Q: What does PBEsol (partly with r2SCAN force constants) + T-matrix give for Ti_C in zinc blende SiC (charge state +1, 1 unpaired electron, off-center Ti, resembling a vacancy-interstitial pair) (remark: not checked against measurements; the defect's scattering is probably a little low; a charged defect's resonance can depend on the cell's size; leaves out scattering by the defect's spin or reorientation; from a small supercell, whose images affect the defect strongly; sensitive to a small gap between the defect's levels)?
A: The lowest resonant phonon-scattering frequency, sharp or broad, from the scattering phase shifts is 4.7 THz.